DFT results

formula & space group & case & theory & remark & result \\
\hline
BaFeSO6 & P312, No. 149 & - & GGA-PBEsol & without LO-TO splitting & top optical phonon 765 cm⁻¹ \\
NbPtPb & P-62m, No. 189 & - & WC & - & computed band gap 0.00 eV \\
SrCaSc4O8 & Amm2 & on the lattice of SrCaY4O8 & r²SCAN & - & hole mass (harmonic mean over directions) 1.446 m_e \\
PbSi2Ge3 & C222, No. 21 & - & r²SCAN & - & density 5.502 g/cm³; mean distance to the nearest neighbour 2.465 Å; lattice constant a 5.769 Å; lattice constant b 17.33 Å; lattice constant c 5.812 Å \\
W2VSe4Te2 & P3m1, No. 156 & - & LDA & - & density of states within about 0.2 eV of the Fermi level 0.434 states/eV per atom; spin polarisation near the Fermi level -2.66 %; largest spin moment on one atom 0.378 μB \\
SnGe5Se12 & C2, No. 5 & +2% strain applied along the [100] axis & MACE-MPA-0+D3(BJ) (machine-learned potential) & - & volume 28.9 Å³ per atom \\
KMg4PAs2 & P4/mmm, No. 123 & - & HSE & - & volume 24.8 Å³ per atom \\
CsKAu2Cl8 & C2, No. 5 & - & WC & - & computed band gap 1.89 eV \\
In5C3N & P63mc & - & GGA-PBEsol & - & volume 16.5 Å³ per atom \\
Ru3GaGe2 & P63/mmc & - & HSE & - & computed band gap 0.00 eV \\
Ti2Ge & I4/mcm & - & HSE & - & density of states within about 0.2 eV of the Fermi level 0.373 states/eV per atom; shear modulus (Hill average) 95.82 GPa; Young's modulus (Hill average) 236.1 GPa; elastic constant C11 262.4 GPa; elastic constant C12 94.08 GPa; elastic constant C13 76.91 GPa \\
ScTi4Mg5 & P4/mmm & - & PET-OMat-S (machine-learned potential) & without LO-TO splitting & top optical phonon 270 cm⁻¹ \\
Ni2AgS4 & Fd-3m, No. 227 & - & r²SCAN & - & density 4.967 g/cm³; mean distance to the nearest neighbour 2.313 Å; lattice constant a 9.815 Å; mean distance from the Ni site to its 6 nearest neighbours 2.295 Å \\
Lu2Cu2SrPbTe6 & Amm2 & - & AM05 & - & energy of formation -0.88 eV per atom \\
Hf2NiSi2 & C2/m, No. 12 & +2.4% biaxial strain in (001), no Poisson relaxation & HSE12s & - & computed band gap 0.00 eV \\
H3GaNF3 & Aem2 & +2.25% biaxial strain in the (010) plane, other dimensions held & WC & - & energy relative to the unstrained cell 3.121 meV/atom; mean in-plane stress, positive in tension 2.286 GPa \\